[r2SCAN] intermetallic NiIr₄In₅ (space group P4/mmm, #123): Ni 3d orbital occupancy per atom = 9.0, band center ε_3d − E_F of occupied Ni states = -1.81 eV, Ir 5d orbital occupancy per atom = 8.2, band center ε_5d − E_F of occupied Ir states = -2.59 eV, In 5s orbital occupancy per atom = 1.0, band center ε_5s − E_F of occupied In states = -7.13 eV
[r2SCAN] lanthanum niobium nitride LaNb₂N₄ (space group Cmcm, #63): La 5d orbital occupancy per atom = 1.4, band center ε_5d − E_F of occupied La states = -4.03 eV, La 4f orbital occupancy per atom = 0.3, band center ε_4f − E_F of occupied La states = -2.83 eV, Nb 4d orbital occupancy per atom = 2.9, band center ε_4d − E_F of occupied Nb states = -4.52 eV
[r²SCAN+rVV10] C12H11CuIN3S2 (space group P-1): H 1s orbital occupancy per atom = 0.6, H 1s-band center vs. VBM (occupied states) = -7.24 eV, S 3p orbital occupancy per atom = 3.7, S 3p-band center vs. VBM (occupied states) = -4.70 eV, I 5p orbital occupancy per atom = 5.6, I 5p-band center vs. VBM (occupied states) = -2.42 eV
[r2SCAN] TlCrO4Br (space group C2/m): Tl 6s orbital occupancy per atom = 0.8, Tl 6s-band center vs. VBM (occupied states) = -5.85 eV, Tl 6p orbital occupancy per atom = 0.7, Tl 6p-band center vs. VBM (occupied states) = -3.41 eV, Cr 3d orbital occupancy per atom = 3.9, Cr 3d-band center vs. VBM (occupied states) = -3.90 eV
[r2SCAN] yttrium cobalt zinc boride YCo₃ZnB (space group P6/mmm, #191): B 2p orbital occupancy per atom = 2.7, band center ε_2p − E_F of occupied B states = -4.09 eV
[r2SCAN] intermetallic PaRh₂Pt (space group P4/mmm, #123): Pt 5d orbital occupancy per atom = 8.7, band center ε_5d − E_F of occupied Pt states = -3.74 eV
[r²SCAN+rVV10] sodium lithium lanthanum bromide NaLi₂LaBr₆ (space group R3, #146): La 5d orbital occupancy per atom = 1.6, La 4f orbital occupancy per atom = 0.2, La 4f-band center vs. VBM (occupied states) = -0.69 eV, Br 4p orbital occupancy per atom = 5.6, Br 4p-band center vs. VBM (occupied states) = -1.08 eV
[r2SCAN] ZrPd5Au6 (space group Immm): Zr 4d orbital occupancy per atom = 2.8, band center ε_4d − E_F of occupied Zr states = -3.55 eV, Pd 4d orbital occupancy per atom = 9.4, band center ε_4d − E_F of occupied Pd states = -2.39 eV, Au 5d orbital occupancy per atom = 9.7, band center ε_5d − E_F of occupied Au states = -4.57 eV
[r2SCAN] intermetallic CuGa₂ (space group I4/mcm, #140): Cu 3d orbital occupancy per atom = 9.7, band center ε_3d − E_F of occupied Cu states = -3.86 eV, Ga 4s orbital occupancy per atom = 1.2, band center ε_4s − E_F of occupied Ga states = -5.79 eV, Ga 4p orbital occupancy per atom = 2.1, band center ε_4p − E_F of occupied Ga states = -4.19 eV
[r2SCAN] LiScAgIn (space group F-43m): Sc 3d orbital occupancy per atom = 1.9, band center ε_3d − E_F of occupied Sc states = -1.67 eV, Ag 4d orbital occupancy per atom = 9.7, band center ε_4d − E_F of occupied Ag states = -5.57 eV, In 5s orbital occupancy per atom = 1.3, band center ε_5s − E_F of occupied In states = -6.17 eV
[r2SCAN] Mg3Ga9Al2 (space group Immm): Ga 4s orbital occupancy per atom = 1.2, band center ε_4s − E_F of occupied Ga states = -6.23 eV, Ga 4p orbital occupancy per atom = 2.3, band center ε_4p − E_F of occupied Ga states = -3.90 eV, Al 3p orbital occupancy per atom = 2.1, band center ε_3p − E_F of occupied Al states = -4.63 eV
[r2SCAN] lithium cerium tin sulfide Li₂CeSnS₄ (space group P2/m, #10): S 3p orbital occupancy per atom = 4.8, band center ε_3p − E_F of occupied S states = -2.97 eV